Compound, Space group, Theory, Theoretical band gap E_g [eV]
Nb₆C₃N, R3, DFT-HSE06, 0.0